Computed values

r²SCAN molecular dynamics predicts that the recoil ejection of CuO from the surface of (111)-oriented copper with 4.6 × 10¹⁴ oxygen atoms/cm² added to its bare surface (kick along the outward normal to the group CuO as a whole with ligands that it shared with its neighbours, which has 9 Cu-Cu and 2 O-Cu bonds to the surface and whose Cu lies 1.10 Å below the highest atom, 0.66 nm² cell at 0 K, one trajectory after a recoil of 7.869 eV) has a CuO displacement along the outward normal at t = 128.42 fs of 3.52 Å and a CuO displacement along the outward normal at t = 180.31 fs of 4.02 Å.